Calculated properties

| crystal | case | functional | remark | k∥-conserving fraction of electron reflection | fraction of electrons reflected into a different band |
|---|---|---|---|---|---|
| Al/Mo(100) (bcc) with one Al adatom per cell | slab cell with in-plane area A = 159 Å^2 | r2SCAN | not checked against measurements; the bare face reconstructs in this cell | 0.72 | 0.42 |
| bcc Mo(211) under a thin melt-quenched Al2O3 layer | layer of 51 atoms per nm², mean of 2 samples, 146 Å² surface cell | r2SCAN | not checked against measurements; a learned potential made the layer | 0.41 | 0.41 |